First-principles data

When the reaction RuH2(PF3)3* → RuH(PF3)3* + H* on Ru(0001) is calculated with harmonic transition-state theory on r²SCAN+rVV10//rev-vdW-DF2 (remark: the same calculation in rev-vdW-DF2 missed its lab check on barriers), the base-10 logarithm of the forward reaction rate constant in s⁻¹ at 200 °C is 11.5, the base-10 logarithm of the forward reaction rate constant in s⁻¹ at 300 °C is 11.8, the base-10 logarithm of the forward reaction rate constant in s⁻¹ at 400 °C is 12.0 and the common logarithm of the rate constant of the back reaction in s⁻¹ per site, at 300 °C and unit coverages is 9.9. We ran harmonic transition-state theory on optB88-vdW//rev-vdW-DF2 on the reaction Mo(N(CH3)2)* + H* → Mo* + HN(CH3)2* on Mo(110) (remark: the same calculation in rev-vdW-DF2 missed its lab check on barriers; the saddle is only one stage's, and another may be higher; DFT didn't follow the whole path) and found that its log10 of the forward reaction rate per site in s⁻¹ at unit coverages and 200 °C is 0.0, its log10 of the forward reaction rate per site in s⁻¹ at unit coverages and 300 °C is 2.4, its log10 of the forward reaction rate per site in s⁻¹ at unit coverages and 400 °C is 4.1 and its common logarithm of the rate constant of the back reaction in s⁻¹ per site, at 300 °C and unit coverages is 8.5.